dimer-reconstructed diamond(100)-(2×1) capped with one H per dimer atom, etch step (*C)2(*CH)CH + HCl(g) → (*C)(*CH)CHCl + *CH (HCl breaking the C-C back bond), 1.01 nm² cell by r2SCAN+rVV10 (remark: charges from the smooth valence density) -> Bader charge of the reacting Cl atom at the transition state -0.50 e, Bader charge of the reacting H atom at the transition state 0.06 e
Ni(111) with 4.8 Cl per nm² on its terrace, etch step *NiCl + *Cl → NiCl2(g) (the Ni is an adatom, and takes Cl from the terrace), 0.83 nm² cell by r2SCAN+rVV10 (remark: the saddle may be that of another motion) -> Bader charge of the reacting Cl atom at the transition state -0.52 e